lutetium orthotantalate (LuTaO4) in P-4m2, no. 115 | GGA-PBEsol (remark: without LO-TO splitting) | highest phonon wavenumber at q = 0 (without LO–TO splitting) 672 cm-1
Al2Cu in P-3m1, no. 164 | PET-MAD-S 1.6 (machine-learned potential) | lowest zone-center optical phonon frequency (negative if imaginary) 157.2 cm-1
tin(IV) selenide (SnSe2) in P4_2/mnm, no. 136 | GGA-PBE (remark: without LO-TO splitting) | highest phonon wavenumber at q = 0 (without LO–TO splitting) 192 cm-1
CdZnSSe in Pmm2, no. 25, +0.75% (100) biaxial strain | MACE-MPA-0 (machine-learned potential) (remark: without LO-TO splitting) | highest phonon wavenumber at q = 0 (without LO–TO splitting) 248 cm-1
GeSi9 in R3m, no. 160, +1% uniaxial strain parallel to [1-100] | Tersoff (force field) | E_strain 0.886 meV per atom | σ (uniaxial, tension positive) 1.403 GPa
GaAl5N6 in Amm2, no. 38 | PET-MAD-S 1.6 (machine-learned potential) (remark: without LO-TO splitting) | highest phonon wavenumber at q = 0 (without LO–TO splitting) 834 cm-1
WMoO6, nanosheet, +2.4% equibiaxial in-plane strain | r²SCAN (remark: doubtful) | electron affinity 6.6 eV
SnSiO4 in P6_3, no. 173 | PBE+D3(BJ) | theoretical direct gap E_g,dir 3.136 eV
CsRbSnBr6 in F-43m, no. 216, at the lattice parameters of CsRbSnI6 | optB88-vdW | isotropic Poisson ratio (VRH) 0.124 | longitudinal wave speed c_L in a polycrystal 1.359 km/s | shear sound speed (polycrystalline) 0.890 km/s | θ_D^el 82.55 K
PtIr3SiGe3 in Pm, no. 6 | SevenNet-l3i5 (machine-learned potential) | volume 16 Å³/atom
lanthanum yttriate (LaYO3) in P3m1, no. 156, under biaxial strain of -3.6% in the (0001) plane, other dimensions fixed | LDA (VWN) | theoretical E_g 4.1 eV
orthorhombic lead dichloride | WC | theoretical direct gap E_g,dir 3.843 eV; vs observed: band gap 4.88 eV (orthorhombic, 298 K)